Crystal, System, Theory, Remark, Length of the reacting N–H bond in the transition-state structure [Å], Length of the reacting O–H bond in the transition-state structure [Å]
amorphous HfO2 with 6.7 OH per nm², "reaction Hf(NMe2)4 → HfC8H24N4(H)* (in which the surface's O-H bond parts, with what it took from the surface in brackets; Hf(NMe2)4 = tetrakis(dimethylamido)hafnium) at a full inhibitor layer of pivalic acid (bound by tBuCOOH + OH* → C5H9O2* + H2O; 3.3 per nm²), less one molecule per cell,, 1.19 nm² cell", r2SCAN+rVV10, an unconfirmed saddle; one patch of a glass that a learned potential made, 1.35, 1.21